Calculations on cubic perovskite SrHfO3 with GGA-PBE yield a polycrystalline shear modulus in the Voigt-Reuss-Hill approximation of 98.26 GPa, a Hill Young's modulus EH of 245.3 GPa, a single-crystal elastic constant C11 of 342.5 GPa, a single-crystal elastic constant C12 of 72.10 GPa and a single-crystal elastic constant C44 of 79.19 GPa. Experimentally, SrHfO3 (orthorhombic perovskite, Pnma) has a shear modulus of 87.9 GPa (ceramic, 298 K, 91% dense, ultrasonic pulse-echo). Experimentally, SrHfO3 (perovskite, Pnma) has a Young's modulus of 194 GPa.
Calculations on Ga6P3As2Sb [#156] with GFN1-xTB (tight binding) yield a polycrystalline shear modulus in the Voigt-Reuss-Hill approximation of 28.91 GPa, a Hill Young's modulus EH of 75.20 GPa, a single-crystal elastic constant C11 of 102.4 GPa, a single-crystal elastic constant C12 of 50.33 GPa, a single-crystal elastic constant C13 of 31.84 GPa and a single-crystal elastic constant C33 of 133.2 GPa.